Simulation summary

PET-MAD-S 1.6 (machine-learned potential) predicts that NbTiO4 (010) (Cmmm) (film 6.7 angstroms in thickness) has an E_surf of 0.63 J m⁻².
AM05 gives SnHfS4 (010) (Pc) (film 12.6 angstroms in thickness) (remark: doubtful: it includes the strain energy of another functional's geometry) an E_surf of 0.45 J m⁻².
MS2 predicts that the (11-20) surface of B2NP (R3m) (10.2 Å film) (remark: doubtful: it includes the strain energy of another functional's geometry) has an E_surf of 0.47 J m⁻².
PET-OMat-S (machine-learned potential) predicts that the (110) surface of galena (PbS) (Fm-3m) (8.5 Å film) has an E_surf of 0.25 J m⁻².
DFT (PBEsol) predicts that the (100) surface of YMnAl (P4/nmm) (6.3 Å film) has an E_surf of 1.46 J m⁻².
r2SCAN meta-GGA gives ZnMg5O6 (010) (Cmmm) (film 19.0 angstroms in thickness) an E_surf of 1.08 J m⁻².
MACE-MPA-0 (machine-learned potential) gives Al2Co (11-20) (P-3m1) (film 6.9 angstroms in thickness) an E_surf of 1.57 J m⁻².
DFT (PBE) predicts that Fe2LaSi2 (100) (I4/mmm) (film 6.1 angstroms in thickness) (remark: doubtful) has an E_surf of 2.03 J m⁻².
DFT (PBEsol) gives the (010) surface of CoCuSi2 (Pmn21) (15.5 Å film) an E_surf of 2.01 J m⁻².
r2SCAN meta-GGA predicts that PbSnSTe (010) (Cm) (film 6.6 angstroms in thickness) (remark: doubtful: it includes the strain energy of another functional's geometry) has an E_surf of 0.38 J m⁻².
revPBE+D3(BJ) gives InN (110) (F-43m) (film 10.6 angstroms in thickness) (remark: doubtful: it includes the strain energy of another functional's geometry) an E_surf of 1.78 J m⁻².
optB88-vdW gives AlRu2Nb (110) (Fm-3m) (film 6.5 angstroms in thickness) (remark: doubtful: it includes the strain energy of another functional's geometry) an E_surf of 2.63 J m⁻².
DFT (PBE) predicts that Pd5PtSi3 (010) (Amm2) (film 16.8 angstroms in thickness) has an E_surf of 1.38 J m⁻².
DFT-LDA predicts that Zn2Li2PAs (11-20) (R3m) (film 8.3 angstroms in thickness) (remark: doubtful: it includes the strain energy of another functional's geometry) has an E_surf of 0.77 J m⁻².
LDA (VWN) predicts that Sn4Ge3 (001) (C2/m) (film 12.1 angstroms in thickness) (remark: doubtful: it includes the strain energy of another functional's geometry) has an E_surf of 0.45 J m⁻².
PBE+D3(BJ) predicts that HgCd2Be2Te5 (11-20) (R3m) (film 6.4 angstroms in thickness) (remark: doubtful: it includes the strain energy of another functional's geometry) has an E_surf of 0.41 J m⁻².